Calculated properties

monoclinic Ba4Sb2O (P2_1/m, no. 11) was studied in r²SCAN+rVV10, where its energy above hull equals 63 meV/atom, its cohesive energy equals 4.23 eV/atom, its density equals 5.10 g/cm³ and its formation energy with spin-orbit coupling equals -1.753 eV/atom.